First-principles data

[r2SCAN+rVV10] C8H16MnN6O8 (P21/c): distance to the convex hull = 167 meV per atom, energy of cohesion = 4.54 eV atom⁻¹, calculated density = 1.66 g/cm^3
[r2SCAN] Ir2RhLa5 (Cmcm, No. 63): ⟨V_Bader⟩(La) = 31.2 Å3, ⟨V_Bader⟩(Rh) = 37.1 Å3, ⟨V_Bader⟩(Ir) = 37.9 Å3
[r2SCAN] Zn2Cu4Sc3 (C2/m, No. 12): imaginary part of the interband dielectric function at 0.5 eV = 94, imaginary part of the interband dielectric function at 0.75 eV = 54, imaginary part of the interband dielectric function at 1 eV = 36, imaginary part of the interband dielectric function at 1.25 eV = 25, imaginary part of the interband dielectric function at 1.5 eV = 18, imaginary part of the interband dielectric function at 2 eV = 12
[r2SCAN] Y4Ga2N (I4/mmm): magnitude of the N quadrupole coupling constant = 1.85 MHz, highest pure quadrupole resonance frequency of nitrogen = 1.39 MHz
[r2SCAN] Sc2Rh4Ir2C (I4/mmm): C 2p electron count per atom (filled states) = 3.2, C 2p-band center vs. EF (occupied states) = -6.32 eV
[r2SCAN] LiSrAmTeO6 (Pc): effective electron mass in the b direction = 6.1 mₑ, me* (27° from [101]) = 7.9 mₑ, me* (8° from [10−1]) = 27 mₑ
[r2SCAN+U] Ta2CrBa3O9 (C2/m, No. 12): compression modulus = 142 GPa
[r2SCAN+rVV10] SnAg2SeS2 (Cmc2_1, No. 36): hole effective mass along the c axis = 0.63 mₑ, m*h,b = 1.1 mₑ, a-axis hole effective mass = 2.9 mₑ
[r2SCAN] LaCu2InO4 (P-3m1): La-site Vzz = 13.2 ×10²¹ V/m², asymmetry parameter η of the La EFG tensor = 0.00, magnitude of the La quadrupole coupling constant = 65.7 MHz, highest pure quadrupole resonance frequency of lanthanum = 14.1 MHz, Cu-site Vzz = -9.10 ×10²¹ V/m², asymmetry parameter η of the Cu EFG tensor = 0.00
[r2SCAN] Y12Ru6Sn (Im-3): calculated density = 6.20 g/cm^3
[r2SCAN] Fe2MoV3 (Cmmm, No. 65): ⟨V_Bader⟩(V) = 10.8 Å3, ⟨V_Bader⟩(Mo) = 17.7 Å3, ⟨V_Bader⟩(Fe) = 14.8 Å3
[r2SCAN] In3Pt2Ca2Ge (Cm, No. 8) (remark: metallic, and in good metals electrons carry most of the heat): Pugh's ductility index (B/G) = 2.01, longitudinal sound velocity = 3.91 km/s, vt = 2.14 km/s, mean acoustic wave velocity = 2.38 km/s, Debye temperature (ΘD) = 255 K, κL,min = 0.59 W/m-K